Computed values

Y2SeI2 (space group P-3m1) by r2SCAN+rVV10 → E_f -1.8 eV atom⁻¹
Cs4PbO3 (space group P21) by r2SCAN → r2SCAN high-frequency relative permittivity 3.83
HfN2SZr (space group P3m1, No. 156) by r2SCAN, averaged at 300 K → average hole effective mass 0.49 m_e
rock-salt PbTe (space group Fm-3m) by PBEsol → E_f -0.4 eV atom⁻¹; vs lab value: formation enthalpy -68.6 kJ/mol (altaite, 298.15 K)